Simulation summary

r²SCAN run on low-density amorphous structure of InGaZnO4 at 5.24 grams per cubic centimetre, O atom (neighbours Zn at 1.93 Å (which has 4 O), Ga at 1.94 Å (3 O), In at 2.23 Å (5 O), In at 2.27 Å (6 O); 3.09 Å from the defect) at an O vacancy holding one H (charge 0; as H on metal; the missing O was bonded to 2 Ga and 1 Zn; nearest metals Ga at 1.8 Å, Ga at 2.0 Å, Zn at 2.3 Å, In at 3.4 Å and In at 3.9 Å) (remark: a learned potential made the glass; it may ionize in a larger cell; this form is never the stable one in HSE06) finished: atomic s spin population ρ_s in the PAW sphere = 0.005 electrons, p-projected spin density integrated over the atomic PAW sphere = 0.030 electrons
HSE06 on r2SCAN geometries run on amorphous ternary oxide containing gallium and zinc in a mole ratio of 1 to 1, O atom (neighbours Ga at 1.87 Å (which has 4 O), Ga at 1.88 Å (4 O), Zn at 2.00 Å (3 O); 3.35 Å from the defect) at an O vacancy holding one H (charge 0; as H on metal; the missing O was bonded to 2 Ga and 1 Zn; nearest metals Ga at 1.8 Å, Zn at 2.0 Å, Ga at 2.9 Å, Zn at 3.0 Å and Zn at 3.1 Å) (remark: a learned potential made the glass; this form is never the stable one in HSE06) finished: atomic s spin population ρ_s in the PAW sphere = 0.007 electrons, p-projected spin density integrated over the atomic PAW sphere = 0.047 electrons
HSE06 on r2SCAN geometries run on Ga2O3 in the amorphous state, Ga atom (neighbours O at 1.83, 1.91, 1.91, 1.92 and 2.15 Å; nearest metal Ga at 2.96 Å; 4.05 Å from the defect) at an O vacancy (charge +1; the missing O was bonded to 3 Ga; nearest metals Ga at 1.7 Å, Ga at 2.0 Å, Ga at 2.3 Å, Ga at 3.1 Å and Ga at 3.2 Å) (remark: a learned potential made the glass; this form is never the stable one in HSE06) finished: atomic s spin population ρ_s in the PAW sphere = 0.002 electrons, p-projected spin density integrated over the atomic PAW sphere = 0.002 electrons, l = 2 spin population in the atom's PAW augmentation sphere = 0.000 electrons
r²SCAN run on amorphous Ga-Zn oxide (Ga:Zn = 1:5), Zn atom (neighbours O at 1.91, 2.01, 2.03 and 2.06 Å; nearest metal Zn at 2.74 Å; 5.19 Å from the defect) at an O vacancy (charge +1; the missing O was bonded to 4 Zn; nearest metals Zn at 1.6 Å, Zn at 2.1 Å, Zn at 2.7 Å, Zn at 2.7 Å and Ga at 3.2 Å) (remark: a learned potential made the glass; this form is never the stable one in HSE06) finished: atomic s spin population ρ_s in the PAW sphere = 0.002 electrons, p-projected spin density integrated over the atomic PAW sphere = 0.001 electrons, l = 2 spin population in the atom's PAW augmentation sphere = 0.002 electrons